Calculated properties

Ta4W4CuRu (Cmmm) / hybrid DFT (HSE06) / volume 16 Å³/atom
Ca2BiBr (R-3m) / PET-MAD-S 1.6 (machine-learned potential) / volume 33 Å³/atom
Ta2Mo2CN (P-3m1) / r2SCAN+SOC / energy of formation -0.4 eV/atom
InNbO4 (I-4m2) / DFT (PBEsol) / calculated smallest direct gap 2.416 eV
MgScTi (P3m1) / PET-MAD-S 1.6 (machine-learned potential) / lowest optical phonon at the zone centre (negative if imaginary) 96.76 cm⁻¹
Li4NI (P4/nmm) / LAK / hole mass (harmonic mean over directions) 1.035 m_e
cubic inverse perovskite Sr3SiO / DFT (LDA) (remark: without LO-TO splitting) / top optical phonon 306 cm-1
CaPbSO6 (P312) / HISS+SOC / calculated band gap 4.4 eV
HfRuAl2 (F-43m) / vdW-DF3-opt1 / energy of formation -0.5 eV/atom
Mg5ZnTe2SSe3 (P1) / DFT (r2SCAN) / energy of formation -1.2 eV/atom
LaYCo (Immm), at 6 GPa / DFT (r2SCAN) (remark: doubtful: the average over energy may be far from the value at the Fermi level itself, and can even change the other way) / density of states within about 0.2 eV of the Fermi level 0.809 states/eV per atom
PbZn3TeSSe2 (Cm) / hybrid DFT (HSE06) / highest zone-centre vibration of the computed cell 272.9 cm⁻¹